compound & symmetry & functional & result \\
\hline
hexagonal zirconium dibromide & P6$_{3}$/mmc & r2SCAN, averaged at 300 K & avg. m$_{h}$* 0.67 m0 \\
SrCaTl16 & P4/mmm & DFT (PBEsol) & fully quasi-harmonic average linear thermal expansivity at 300 K using the PBEsol functional 41.8 ppm/K; proportion of the expansion from γ > 0 modes offset by γ < 0 modes at 300 K in PBEsol 0.0 %; adiabatic temperature rise per unit pressure at 300 K (PBEsol) 18.5 K/GPa \\